Calculated properties

transition-state theory on rev-vdW-DF2//r²SCAN+rVV10 predicts that the reaction Hf(NMe2)4 → HfC8H24N4(H)* (in which the surface's O-H bond parts, with what it took from the surface in brackets; Hf(NMe2)4 = tetrakis(dimethylamido)hafnium) at a full inhibitor layer of butyl(dimethylamino)dimethylsilane (bound by SiMe2(nBu)(NMe2) + H* → SiC6H15* + C2H7N; 2.5 per nm²), less one molecule per cell, on OH-terminated amorphous HfO2 (6.7 OH nm⁻²) (in-plane cell area 1.19 nm², pressure of the gas 10 Pa) (remark: not checked against measurements; one patch of a glass that a learned potential made; with estimated vibrations) has a log10[k(250 °C)/s⁻¹] for the adsorbed precursor state reacting of 12.1.